Calculated properties

formula	space group	method	result
Mg5Si2Te	P4/nmm	r2SCAN+rVV10	net magnetic moment 0.00 μB/atom
Li2Ag2O3	P-1	r2SCAN	density 5.29 g/cm³; energy above competing phases 98 meV/atom; cohesive energy 3.40 eV/atom; states at Fermi level 0.18 per eV per atom